Calculated properties

Task: estimate the HSE06 on r2SCAN geometries result for a Zn atom (neighbours O at 1.88, 1.92, 2.07 and 2.18 Å; H at 1.74 Å; nearest metal Zn at 2.72 Å; 1.74 Å from the defect) at an O vacancy holding two H (charge +1; as two H on metals; the missing O was bonded to 2 In and 2 Zn; nearest metals In at 2.0 Å, In at 2.2 Å, Zn at 2.2 Å, Zn at 2.3 Å and Ga at 3.4 Å) in amorphous InGaZnO4 of low density (5.24 g/cm³) (remark: a learned potential made the glass; this form is never the stable one in HSE06).
Answer: s contribution to the local spin moment in the PAW sphere -0.014 electrons, p-orbital spin population in the atom's PAW sphere 0.001 electrons and on-site d spin population (PAW sphere) 0.078 electrons

Task: estimate the LAK on r2SCAN geometries result for a Zn atom (neighbours O at 1.90, 1.92, 2.00 and 2.06 Å; nearest metal Zn at 2.76 Å; 4.83 Å from the defect) at an O vacancy (charge +1; the missing O was bonded to 1 In, 1 Ga and 2 Zn; nearest metals In at 1.8 Å, Zn at 2.4 Å, Zn at 2.4 Å, Ga at 2.7 Å and Zn at 3.4 Å) in amorphous indium gallium zinc oxide with an atomic ratio of In:Ga:Zn = 1:1:2 (remark: a learned potential made the glass; this form is never the stable one in HSE06).
Answer: s contribution to the local spin moment in the PAW sphere 0.002 electrons, p-orbital spin population in the atom's PAW sphere 0.002 electrons and on-site d spin population (PAW sphere) 0.002 electrons